First-principles data

Within DFT-r2SCAN, AuSiAs [C2] (remark: without LO-TO splitting) is found to have a highest-frequency Γ mode without LO–TO splitting of 434 1/cm.